Simulation summary

formula & symmetry & theory & N(E$_F$) [per eV per atom] \\
\hline
Hf2Ru5InB2 & P4/mbm & DFT-r2SCAN & 0.63 \\
ordered PdIn$_{0.75}$Ga$_{0.25}$ & No. 146 & DFT-r2SCAN & 0.30 \\
Pd$_2$Pt$_3$Au & No. 12 & DFT-r2SCAN & 1.53 \\
Sc$_3$Cu$_8$In & No. 156 & DFT-r2SCAN & 0.52 \\
Sr$_3$Fe$_2$SnO$_9$ & No. 164 & r2SCAN+U & 0.096 \\
La$_2$Co$_5$Ni$_5$ & No. 47 & DFT-r2SCAN & 0.74 \\
CdSnAsP & No. 160 & r2SCAN+rVV10 & 0.041 \\
SmFeN & No. 166 & DFT-r2SCAN & 0.39 \\